* Cu2ZnGeSeS3 (Cm), (021) surface: r²SCAN (remark: may be polar) surface energy 0.54 J/m2
* ZnMg₂Te₃ (Cc, no. 9), temperature: 300, mass of: Zn, mass: 200.6: Boltzmann equation in r2SCAN+rVV10, with Zn's mass set to 200.6 share of the heat-carrying phonons' scattering that is by four-phonon collisions at 300 K by the Boltzmann equation in r2SCAN, with one element's mass changed 12.5 %, free path beyond which half of the heat is carried at 300 K by the Boltzmann equation in r2SCAN, with one element's mass changed 153.2 nm, lattice thermal conductivity along a at 300 K by the Boltzmann equation in r2SCAN, with one element's mass changed 4.49 W/(m K), lattice thermal conductivity along b at 300 K by the Boltzmann equation in r2SCAN, with one element's mass changed 3.77 W/(m K), lattice thermal conductivity along c at 300 K by the Boltzmann equation in r2SCAN, with one element's mass changed 4.45 W/(m K)
* Bi₂SnPd₆ (I4mm, no. 107): r2SCAN+rVV10 width of the hyperbolic range of photon energy 0.00 eV, chroma C* 4, lightness L* 85, redness a* 0.00, yellowness b* 4, least plasma energy over polarisations 2.90 eV
* magnesium germanium nitride (MgGeN₂) (I4̄2d, no. 122): r²SCAN lattice thermal conductivity along a at 300 K by the Boltzmann equation in r2SCAN 65.59 W/(m K), lattice thermal conductivity along b at 300 K by the Boltzmann equation in r2SCAN 65.59 W/(m K), lattice thermal conductivity along c at 300 K by the Boltzmann equation in r2SCAN 70.88 W/(m K), free path beyond which half of the heat is carried at 300 K by the Boltzmann equation in r2SCAN 188.4 nm, mean lattice thermal conductivity with one isotope of each element at 300 K by the Boltzmann equation in r2SCAN 75.32 W/(m K), share of the heat-carrying phonons' scattering that is by four-phonon collisions at 300 K by the Boltzmann equation in r2SCAN 2.0 %
* MnFeGaO4 (Imma), temperature: 300, mass of: Ga, mass: 180.9: Boltzmann equation in r2SCAN+U, with Ga's mass set to 180.9 (remark: without scattering by spins) mean lattice thermal conductivity at 300 K by the Boltzmann equation in r2SCAN+U, with one element's mass changed 11.90 W/(m K), lattice thermal conductivity in its best direction at 300 K by the Boltzmann equation in r2SCAN+U, with one element's mass changed 12.17 W/(m K), lattice thermal conductivity in its worst direction at 300 K by the Boltzmann equation in r2SCAN+U, with one element's mass changed 11.40 W/(m K), ratio of the best direction's lattice thermal conductivity to the worst's at 300 K by the Boltzmann equation in r2SCAN+U, with one element's mass changed 1.07, mean lattice thermal conductivity with one isotope of each element at 300 K by the Boltzmann equation in r2SCAN+U, with one element's mass changed 12.01 W/(m K), lattice thermal conductivity along a at 300 K by the Boltzmann equation in r2SCAN+U, with one element's mass changed 12.14 W/(m K)
* La3PbC (Pm-3m): r²SCAN density 7.35 g/cm³, energy above competing phases -31 meV/atom, cohesive energy 5.03 eV/atom, states at Fermi level 0.49 per eV per atom
* Zn₂Si₂AsP₃ (C2, no. 5): r²SCAN depth of absorption at 30.4 nm by TDDFT 72.2 nm, depth of absorption at 58.4 nm by TDDFT 31.6 nm, reflectance at 30.4 nm by TDDFT 0.17 %, reflectance at 58.4 nm by TDDFT 6.4 %
* WMg₃O₆ (P2₁/c, no. 14): HSE calculated least direct gap 4.68 eV, calculated band gap with spin-orbit coupling 4.60 eV